According to DFT (r2SCAN), orthorhombic HfV2As in Cmcm has a formation energy of -0.58 eV/atom.
At the SCAN+rVV10 level, hexagonal ordered V2In0.5Ga0.5C in P-6m2 (superlattice period 1 + 1) (remark: doubtful: it includes the strain energy of another functional's geometry) shows a formation energy of -0.53 eV/atom.
According to SevenNet-l3i5 (machine-learned potential), tetragonal ordered Ta0.25Nb0.75Co in I4mm (remark: doubtful: it relaxed to a cell whose proportions differ from the given one's by over 8%) has a formation energy of -0.10 eV/atom.
According to MS0, orthorhombic Rh2Cu3Ni3 in Pmmm (superlattice period 1 + 1) (remark: doubtful: it includes the strain energy of another functional's geometry) has a formation energy of 0.09 eV/atom.